Computed values

Compound, Case, Method, Remark, Initial-state O 1s binding energy relative to the average for oxygen in the defect-free film [eV], Initial-state ΔBE(O 1s) vs. the same atom without the defect [eV]
amorphous phase of In-Ga-Zn-O with 3:2:1 cation stoichiometry, "O atom (bonded to 3 In and 1 Ga; 2.99 Å from the defect) (the lower in shift of 2 such) at an O vacancy (charge 0; the missing O was bonded to 3 In and 1 Ga; nearest metals In at 1.9 Å, In at 2.1 Å, In at 2.4 Å, Ga at 2.4 Å and Ga at 3.7 Å)", r2SCAN, not checked against measurements; a learned potential made the glass; it may ionize in a larger cell; with the core hole its sign may differ, -0.26, -0.19